polar orthorhombic (space group No. 29) Hf0.5Zr0.5O2 co-substituted with Y (3.12% of cation sites) and Sc (3.12% of cation sites) plus compensating O-site vacancies (1.56% of O sites), fully relaxed, one Hf15Zr15YScO63 SQS, lowest unconstrained polarization switching pathway found for 32 f.u. | GGA-PBEsol (remark: not checked against measurements) | switching barrier: 40.2 meV per formula unit
polar orthorhombic (Pca21) Hf0.5Zr0.5O2 with Al on 6.25% of the cation sites and Ta on 6.25% of the cation sites, stress-free, one quasi-random Hf14Zr14Al2Ta2O64 cell, uniform polarization reversal with the polar and spacer layers swapping roles | DFT-LDA (remark: not checked against measurements; another path to the same state is lower) | switching barrier: 100.1 meV per formula unit
polar orthorhombic (Pca21) ZrO2 with N on 3.12% of the anion sites and compensating vacancies on 1.56% of the O sites, stress-free, Zr32O61N2 cell, lowest unconstrained path found for polarization reversal in 32 formula units | GGA-PBEsol (remark: not checked against measurements; its saddle is one of uniform reversal) | switching barrier: 29.9 meV per formula unit
wurtzite Ga0.75Sc0.25N with Lu on 12.5% of the cation sites, stress-free, one quasi-random Ga30Sc12Lu6N48 cell, lowest unconstrained path found for polarization reversal in 48 formula units | HSE06 on r2SCAN+rVV10 geometries (remark: not checked against measurements) | switching barrier: 69.0 meV per formula unit
wurtzite Al0.67Sc0.33N with La on 16.7% of the cation sites, (0001) film at -3% biaxial strain, one quasi-random Al24Sc16La8N48 cell, lowest unconstrained path found for polarization reversal in 48 formula units | GGA-PBEsol (remark: not checked against measurements) | switching barrier: 37.6 meV per formula unit
polar orthorhombic (Pca21) ZrO2 with La on 6.25% of the cation sites and compensating vacancies on 1.56% of the O sites, with the dopants filling adjacent cation planes in turn, normal to the polar phase's c axis, stress-free, Zr30La2O63 cell, uniform polarization reversal through the tetragonal structure | r2SCAN+rVV10 (remark: not checked against measurements) | switching barrier: 45.0 meV per formula unit | energy of the reversed state relative to the start, with the dopants left in place: 38.3 meV per formula unit | spontaneous polarization (half the charge switched along c): 50.9 μC/cm²
polar orthorhombic (Pca21) ZrO2 with Y on 6.25% of the cation sites and compensating vacancies on 1.56% of the O sites, (001) film at +2% biaxial strain, one quasi-random Zr30Y2O63 cell, uniform polarization reversal with oxygen crossing the cation planes, through Pbcm | GGA-PBEsol (remark: not checked against measurements) | switching barrier: 142.1 meV per formula unit | energy of the reversed state relative to the start, with the dopants left in place: 2.9 meV per formula unit | spontaneous polarization (half the charge switched along c): 68.8 μC/cm²
polar orthorhombic (Pca21) Hf0.5Zr0.5O2 with Sb on 6.25% of the cation sites and compensating vacancies on 1.56% of the O sites, stress-free, one quasi-random Hf15Zr15Sb2O63 cell, uniform polarization reversal through the tetragonal structure | r2SCAN meta-GGA (remark: not checked against measurements; the tetragonal structure is distorted) | switching barrier: 54.7 meV per formula unit | energy of the reversed state relative to the start, with the dopants left in place: 34.6 meV per formula unit | spontaneous polarization (half the charge switched along c): 43.8 μC/cm²
Sc-doped wurtzite AlN with Sc on 20.8% of cation sites, fully relaxed, one Al38Sc10N48 SQS, lowest unconstrained polarization switching pathway found for 48 f.u. | r2SCAN+rVV10 (remark: not checked against measurements) | switching barrier: 79.3 meV per formula unit
polar orthorhombic (Pca21) Hf0.5Zr0.5O2 with Ga on 6.25% of the cation sites and compensating vacancies on 1.56% of the O sites, (001) film at 0% biaxial strain, one quasi-random Hf15Zr15Ga2O63 cell, uniform polarization reversal with the polar and spacer layers swapping roles | DFT-LDA (remark: not checked against measurements) | switching barrier: 41.6 meV per formula unit | energy of the reversed state relative to the start, with the dopants left in place: 23.8 meV per formula unit | spontaneous polarization (half the charge switched along c): 48.4 μC/cm²
Ti-alloyed polar Pca2₁ HfO2 with Ti on 6.25% of cation sites, (111)-oriented film at 0% biaxial strain, single Hf30Ti2O64 special quasirandom structure, lowest unconstrained polarization-switching path found for 32 formula units | DFT-LDA (remark: not checked against measurements) | switching barrier: 49.5 meV per formula unit
polar o-ZrO2 with 3.12% of the cations replaced by Ba and 1.56% of the O sites left vacant as compensation, (001)-oriented film at +2% biaxial strain, single Zr31BaO63 special quasirandom structure, lowest unconstrained polarization-switching path found for 32 formula units | r2SCAN+rVV10 (remark: not checked against measurements; the path passes a structure below both polar states; its saddle is one of uniform reversal) | switching barrier: 22.6 meV per formula unit
polar orthorhombic (Pca21) HfO2 with Ce on 6.25% of the cation sites, stress-free, one quasi-random Hf30Ce2O64 cell, lowest unconstrained path found for polarization reversal in 32 formula units | r2SCAN meta-GGA (remark: not checked against measurements) | switching barrier: 61.6 meV per formula unit
Gd-doped wurtzite AlN with Gd on 16.7% of cation sites, fully relaxed, one Al40Gd8N48 SQS, lowest unconstrained polarization switching pathway found for 48 f.u. | r2SCAN meta-GGA (remark: not checked against measurements) | switching barrier: 61.0 meV per formula unit
Sc-doped wurtzite GaN with Sc on 50% of cation sites, (0001) film, +3% biaxial strain, Ga24Sc24N48 SQS cell, homogeneous polarization switching via the h-BN-like structure | HSE06 on r2SCAN+rVV10 geometries (remark: not checked against measurements) | switching barrier: 67.4 meV per formula unit
polar orthorhombic (Pca21) ZrO2 with Ti on 6.25% of the cation sites, (111) film at -3% biaxial strain, one quasi-random Zr30Ti2O64 cell, lowest unconstrained path found for polarization reversal in 32 formula units | r2SCAN+rVV10 (remark: not checked against measurements; the path passes a structure below both polar states) | switching barrier: 12.4 meV per formula unit